Calculated properties

a shorted capacitor of polar (Pca21) Hf0.5Zr0.5O2 (001) between RuAl(110) electrodes, 8 cation planes thick, ordered alloy, CsCl-type RuAl strained to fit the film, abrupt single-domain model, polarization counted from cubic fluorite, with 1 O added for each outermost cation at its top interface, polarized toward the top interface by r2SCAN+rVV10 (remark: not checked against measurements; includes any change in the interface's reconstruction) -> energy change from the stoichiometric interface (relative to O2 at 0 K, uncorrected) -3.87 eV per O added